r2SCAN+rVV10 gives a top Y atom (originally bonded to 5 O) carrying 3 Cl and 1 N2H4 (the surface has 3 H on its O atoms) on bare bixbyite Y2O3(111) (1.94 nm² cell) (remark: a state may be metastable) a Bader charge of the Y atom of 2.15 e, a total Bader charge of the ligands of -2.38 e, an outward displacement of the Y atom of 0.15 Å, a length of the Y atom's shortest bond to the surface of 2.07 Å and a number of the Y atom's remaining bonds to the surface of 3.